Calculated properties

compound & case & method & remark & result \\
\hline
gaseous TiPh(OMe)3 & name: trimethoxo(phenyl)titanium & G0W0@ωB97X-D3(BJ)//ωB97X-D3(BJ) & not checked against measurements & binding energy of occupied level 19 counted down from the HOMO, degenerate levels counted once 21.9 eV; binding energy of occupied level 20 counted down from the HOMO, degenerate levels counted once 22.9 eV; binding energy of occupied level 21 counted down from the HOMO, degenerate levels counted once 25.7 eV; binding energy of occupied level 22 counted down from the HOMO, degenerate levels counted once 30.1 eV \\
gaseous Ni(dmae)2 & name: bis(2-dimethylaminoethoxo)nickel & G0W0@ωB97X-D3(BJ)//ωB97X-D3(BJ) & not checked against measurements & binding energy of occupied level 19 counted down from the HOMO, degenerate levels counted once 14.6 eV; binding energy of occupied level 20 counted down from the HOMO, degenerate levels counted once 14.9 eV; binding energy of occupied level 21 counted down from the HOMO, degenerate levels counted once 15.8 eV; binding energy of occupied level 22 counted down from the HOMO, degenerate levels counted once 16.6 eV; binding energy of occupied level 23 counted down from the HOMO, degenerate levels counted once 19.1 eV; binding energy of occupied level 24 counted down from the HOMO, degenerate levels counted once 20.7 eV \\
gaseous CoO(OH)2 & name: dihydroxooxocobalt & G0W0@ωB97X-D3(BJ)//ωB97X-D3(BJ) & not checked against measurements & binding energy of occupied level 19 counted down from the HOMO, degenerate levels counted once 17.8 eV; binding energy of occupied level 20 counted down from the HOMO, degenerate levels counted once 17.8 eV; binding energy of occupied level 21 counted down from the HOMO, degenerate levels counted once 28.4 eV; binding energy of occupied level 22 counted down from the HOMO, degenerate levels counted once 30.1 eV; binding energy of occupied level 23 counted down from the HOMO, degenerate levels counted once 30.7 eV; binding energy of occupied level 24 counted down from the HOMO, degenerate levels counted once 31.1 eV \\
gaseous FeBr(CO)2 & name: bromodicarbonyliron & G0W0@ωB97X-D3(BJ)//ωB97X-D3(BJ) & not checked against measurements; a ground state's spin is unsure & binding energy of occupied level 19 counted down from the HOMO, degenerate levels counted once 22.5 eV; binding energy of occupied level 20 counted down from the HOMO, degenerate levels counted once 36.1 eV \\
gaseous TiCl4(thf) & name: tetrachloro(tetrahydrofuran)titanium & G0W0@ωB97X-D3(BJ)//ωB97X-D3(BJ) & not checked against measurements & binding energy of occupied level 19 counted down from the HOMO, degenerate levels counted once 20.7 eV; binding energy of occupied level 20 counted down from the HOMO, degenerate levels counted once 20.7 eV; binding energy of occupied level 21 counted down from the HOMO, degenerate levels counted once 24.4 eV; binding energy of occupied level 22 counted down from the HOMO, degenerate levels counted once 24.6 eV; binding energy of occupied level 23 counted down from the HOMO, degenerate levels counted once 24.9 eV; binding energy of occupied level 24 counted down from the HOMO, degenerate levels counted once 25.9 eV \\
gaseous MoCp(OH)2 & name: (cyclopentadienyl)dihydroxomolybdenum & G0W0@ωB97X-D3(BJ)//ωB97X-D3(BJ) & not checked against measurements; a ground state's spin is unsure & binding energy of occupied level 19 counted down from the HOMO, degenerate levels counted once 29.5 eV \\
gaseous InMe(OiPr) & name: isopropoxo(methyl)indium & G0W0@ωB97X-D3(BJ)//ωB97X-D3(BJ) & not checked against measurements & binding energy of occupied level 19 counted down from the HOMO, degenerate levels counted once 24.4 eV; binding energy of occupied level 20 counted down from the HOMO, degenerate levels counted once 29.3 eV \\
gaseous Fe(CO)3(py) & name: tricarbonyl(pyridine)iron & G0W0@ωB97X-D3(BJ)//ωB97X-D3(BJ) & not checked against measurements & binding energy of occupied level 19 counted down from the HOMO, degenerate levels counted once 17.1 eV; binding energy of occupied level 20 counted down from the HOMO, degenerate levels counted once 17.2 eV; binding energy of occupied level 21 counted down from the HOMO, degenerate levels counted once 17.8 eV; binding energy of occupied level 22 counted down from the HOMO, degenerate levels counted once 18.2 eV; binding energy of occupied level 23 counted down from the HOMO, degenerate levels counted once 18.8 eV; binding energy of occupied level 24 counted down from the HOMO, degenerate levels counted once 21.6 eV \\